Calculated properties

Q: What does r2SCAN meta-GGA give for Ca2Ag3Al4Sn (P-4m2)?
A: The Ca-3d N(E_F) per eV per Ca atom is 0.36, the Ag-4d N(E_F) per eV per Ag atom is 0.061, the Al-3p N(E_F) per eV per Al atom is 0.47, the Sn-5s N(E_F) per eV per Sn atom is 0.038 and the Sn-5p N(E_F) per eV per Sn atom is 0.23.

Task: estimate the r2SCAN meta-GGA result for the lanthanum ruthenium boride LaRu2B2 (I4/mmm).
Answer: La-5d N(E_F) per eV per La atom 0.62, La-4f N(E_F) per eV per La atom 0.040, Ru-4d N(E_F) per eV per Ru atom 0.43 and B-2p N(E_F) per eV per B atom 0.22

Q: What does r2SCAN+rVV10 give for Y6As2PTe3 (C2/m)?
A: The Y-4d N(E_F) per eV per Y atom is 0.59, the As-4s N(E_F) per eV per As atom is 0.004, the As-4p N(E_F) per eV per As atom is 0.065, the P-3p N(E_F) per eV per P atom is 0.047, the Te-5s N(E_F) per eV per Te atom is 0.003 and the Te-5p N(E_F) per eV per Te atom is 0.079.

Task: estimate the r2SCAN meta-GGA result for the tantalum niobium gallium carbide Ta3NbGa2C2 (P3m1).
Answer: Ta-5d N(E_F) per eV per Ta atom 0.63, Nb-4d N(E_F) per eV per Nb atom 0.71, Ga-4s N(E_F) per eV per Ga atom 0.005, Ga-4p N(E_F) per eV per Ga atom 0.13 and C-2p N(E_F) per eV per C atom 0.063

Q: What does r2SCAN meta-GGA give for Nb7Ru6B8 (P6/m)?
A: The Nb-4d N(E_F) per eV per Nb atom is 0.59, the Ru-4d N(E_F) per eV per Ru atom is 0.53 and the B-2p N(E_F) per eV per B atom is 0.080.

Q: What does r2SCAN meta-GGA give for La2Ni2Al intermetallic (P4/mbm)?
A: The La-5d N(E_F) per eV per La atom is 0.65, the La-4f N(E_F) per eV per La atom is 0.10, the Ni-3d N(E_F) per eV per Ni atom is 0.40 and the Al-3p N(E_F) per eV per Al atom is 0.67.

Q: What does r2SCAN meta-GGA give for La7NiRh4 intermetallic (Cm)?
A: The La-5d N(E_F) per eV per La atom is 0.73, the La-4f N(E_F) per eV per La atom is 0.069, the Ni-3d N(E_F) per eV per Ni atom is 0.12 and the Rh-4d N(E_F) per eV per Rh atom is 0.14.

Q: What does r2SCAN meta-GGA give for NiPd3Ga2 intermetallic (Ibam)?
A: The Ni-3d N(E_F) per eV per Ni atom is 0.75, the Pd-4d N(E_F) per eV per Pd atom is 0.26, the Ga-4s N(E_F) per eV per Ga atom is 0.12 and the Ga-4p N(E_F) per eV per Ga atom is 0.30.

Q: What does r2SCAN meta-GGA give for YMgGa4 intermetallic (Immm)?
A: The Y-4d N(E_F) per eV per Y atom is 0.70, the Ga-4s N(E_F) per eV per Ga atom is 0.040 and the Ga-4p N(E_F) per eV per Ga atom is 0.20.

Q: What does r2SCAN meta-GGA give for the lanthanum manganese gallium germanide La2Mn12GaGe11 (Cm)?
A: The La-5d N(E_F) per eV per La atom is 0.45, the La-4f N(E_F) per eV per La atom is 0.057, the Mn-3d N(E_F) per eV per Mn atom is 0.41, the Ga-4s N(E_F) per eV per Ga atom is 0.024, the Ga-4p N(E_F) per eV per Ga atom is 0.19 and the Ge-4s N(E_F) per eV per Ge atom is 0.027.

Task: estimate the r2SCAN meta-GGA result for HfTaIr6 (P4/mmm).
Answer: Hf-5d N(E_F) per eV per Hf atom 0.14, Ta-5d N(E_F) per eV per Ta atom 0.18 and Ir-5d N(E_F) per eV per Ir atom 0.46

Q: What does r2SCAN meta-GGA give for the strontium ruthenium iridium oxide Sr8RuIr3O16 (I-4)?
A: The Sr-4d N(E_F) per eV per Sr atom is 0.005, the Ru-4d N(E_F) per eV per Ru atom is 0.060, the Ir-5d N(E_F) per eV per Ir atom is 0.23 and the O-2p N(E_F) per eV per O atom is 0.023.